Calculations on an O atom (bonded to 2 In, 1 Ga and 1 Zn; 3.52 Å from the defect) at interstitial H (charge +1; as a hydroxyl; nearest metals Ga at 2.5 Å, In at 2.8 Å, In at 2.9 Å, In at 3.0 Å and In at 3.0 Å) in low-density amorphous InGaZnO4 (4.75 g/cm³) with DFT (r2SCAN) (remark: such values missed their lab check; a learned potential made the glass; includes a lasting rearrangement of the glass) yield a quadrupole coupling C_Q of ¹⁷O of -1.03 MHz and a field-gradient asymmetry η of 0.39.